Simulation summary

Crystal, Space group, Case, Method, Remark, Ionization potential (IP) [eV]
CaPS3, -, "neutral S-on-P antisite in a sheet, 40-atom cell", r²SCAN, doubtful, 5.60
(110)-oriented NaBi3O4Br2 surface, "Amm2, no. 38", 7.8 Å film, r²SCAN+D4, -, 5.64
Ba2CdZnO2S2, P3m1, "(11-20) surface, 10.2 Å film", HISS, -, 5.49
indium gallium arsenide In3GaAs4, "P3m1, no. 156", "(11-20) facet, 10.5 Å film", PBEsol, -, 5.03
(100)-oriented Cu2GeSe3 surface, "Cmc21, no. 36", 11.7 Å film, HSEsol, -, 5.43
(11-20)-oriented Pb2CdSTe2 surface, "P-3m1, no. 164", 4.3 Å film, LDA, -, 5.16
InAlPSb, Cc, "(010) surface, 8.5 Å film", PBEsol, -, 5.07
(100)-oriented orthorhombic YInO3 surface, -, 11.6 Å film, vdW-DF-cx, -, 5.97
magnesium beryllium zinc telluride MgBeZn2Te4, "P3m1, no. 156", "(11-20) facet, 10.6 Å film", r²SCAN, -, 5.57
(10-10)-oriented Ga5AlN3As3 surface, "P31m, no. 157", 10.7 Å film, vdW-DF-cx, -, 4.48
gamma-PdCl2, P21/c, "sheet, 2 layers", mTASK, -, 6.73
chromium gallium selenide CrGaSe3, "P21/m, no. 11", "sheet, 1 layer", LDA, -, 5.67
indium gallium aluminum arsenide InGaAlAs3, "P3m1, no. 156", "(11-20) facet, 8.2 Å film", r²SCAN, -, 5.34
barium bismuth oxide BaBi2O6, "Fddd, no. 70", "(010) facet, 4.0 Å film", HSEsol, -, 7.84
potassium vanadium chloride KVCl6, "F-43m, no. 216", "(110) facet, 13.6 Å film", r²SCAN, -, 7.56
cesium thallium telluride CsTlTe, "P3m1, no. 156", "(11-20) facet, 9.9 Å film", r²SCAN, -, 3.78